## gas-phase dissociative ionization e⁻ + InMe(OSiMe3) → In(OSiMe3) + CH3⁺ + 2 e⁻
r2SCAN-D4//ωB97X-D3(BJ) results
remark: not checked against measurements
Eth (thermochemical, 0 K): 10.69 eV

## monoclinic (P21/c) HfO2 with Al on 6.25% of the cation sites and compensating vacancies on 1.56% of the O sites, clamped to the polar phase's (001) plane at 0% biaxial strain, in its own lowest orientation, one quasi-random Hf30Al2O63 cell
LDA results
remark: not checked against measurements
relative energy with respect to the ferroelectric Pca2_1 film: -37.2 meV per formula unit

## ZnO(0001) (wurtzite, hydroxylated, 5.6 bridging OH/nm²), surface O atom (bonded to 4 Zn; 2.1 Å below the surface's top heavy atom; one of 6 alike)
r2SCAN+rVV10 results
remark: the slab has an unscreened polarization field
length of the shortest oxygen–zinc bond: 1.93 angstrom
O-Zn bond length (max): 1.98 angstrom

## reaction Al(CH3CH(CH2)CH3)3* + TiCpCl3* → Al(CH3CH(CH2)CH3)3Cl* + TiCpCl2* on Al-terminated γ-TiAl(110)
harmonic transition-state theory on optB88-vdW//rev-vdW-DF2 results
remark: the same calculation in rev-vdW-DF2 missed its lab check on barriers; the program warned about an electronic state; a lower minimum lies just before the saddle; only an estimate, as no saddle converged
common logarithm of the rate constant of the forward reaction in s⁻¹ per site, at 200 °C and unit coverages: 7.2
common logarithm of the rate constant of the forward reaction in s⁻¹ per site, at 300 °C and unit coverages: 7.8
common logarithm of the rate constant of the forward reaction in s⁻¹ per site, at 400 °C and unit coverages: 8.3

## m-O2Zr, oxygen vacancies, 4-fold coordinated O site, defect charge +2, isotropic average, scattering by free carriers not included
r2SCAN + T-matrix and Boltzmann transport results
remark: this method missed its lab check on dopants that give free carriers; the defect's scattering is probably a little low; the host's anharmonic force constants fit less well than usual; a lower structure may have been missed; this charge state may not be the stable one
critical defect density nc for a 10% loss of lattice thermal conductivity (LTC) at 300 K: 5.2e+19 cm^-3
critical defect density nc for a 50% loss of lattice thermal conductivity (LTC) at 300 K: 8.8e+20 cm^-3

## GaAs (F-43m) with Cd on 3.12% of the Ga sites (6.9×10²⁰ cm⁻³), periodic array of neutral dopants, at the undoped r2SCAN lattice, no spin-orbit coupling
TASK on r2SCAN geometries results
remark: not checked against measurements
hole–dopant coupling strength (RMS matrix element × cell volume, Δk = 0.55 Å⁻¹, 0.27 eV from the VBM): 84 eV Å³

## gaseous Cu(NH2)(acac), name: (acetylacetonato)(amido)copper
r2SCAN-D4//ωB97X-D3(BJ) results
remark: not checked against measurements
vertical ionization energy: 7.68 eV

## reaction SiClF2* → SiClF* + F* on Ru/Si-terminated CsCl-type RuSi(110)
harmonic transition-state theory on RPBE//rev-vdW-DF2 results
log10 of the forward rate constant in s⁻¹ at 200 °C: -0.2
log10 of the forward rate constant in s⁻¹ at 300 °C: 2.0
log10 of the forward rate constant in s⁻¹ at 400 °C: 3.6
common logarithm of the rate constant of the back reaction in s⁻¹ per site, at 300 °C and unit coverages: 7.2